{"compound": "amorphous SiO2 surface with 4.1 OH groups per nm²", "system": "band of the rock of CH2 bonded to C and Si (mixed with the rock of CH2 bonded to two C; the lower in wavenumber of 2 such; one mode per cell) at the reacting site after the step O-H* + Si(nPr)(OMe)3 → O-Si(nPr)(OMe)2* + MeOH, in-plane cell area of 1.5 nm²", "method": "DFT-PBEsol", "remark": "such values missed their lab check in r2SCAN+rVV10; one small patch, and a learned potential made the glass; the product may have lower forms; less sure, as it couples to atoms that were held", "harmonic normal-mode frequency [cm-1]": 655}